{"formula": "low-density a-InGaZnO4 (ρ = 4.75 g/cm³)", "case": "Zn atom (bonded to 4 O; 2.34 Å from the defect) at interstitial H (charge -1; as a hydroxyl; nearest metals Zn at 2.3 Å, In at 2.6 Å, In at 2.7 Å, In at 2.8 Å and Ga at 2.9 Å)", "xc": "r²SCAN", "remark": "such values missed their lab check; a learned potential made the glass; metals trap two of the electrons, and in HSE06 such forms are almost never as stable as charge +1; includes a lasting rearrangement of the glass", "⁶⁷Zn quadrupolar coupling constant C_Q [MHz]": 23.4, "electric field gradient asymmetry parameter": 0.43}
{"formula": "amorphous In-Zn-O with In:Zn = 1:3", "case": "Zn atom (bonded to 4 O at 1.97 to 2.00 Å) (the higher in coupling of 2 such), melt-quench model no. 1, without defects", "xc": "r2SCAN with semicore states", "remark": "such values missed their lab check; a learned potential made the glass", "⁶⁷Zn quadrupolar coupling constant C_Q [MHz]": 14.2}